Computed values

crystal; space group; functional; harmonic mean of the directional hole effective masses [m_e]
KLiBe2P2; P-3m1; DFT-r2SCAN; 0.437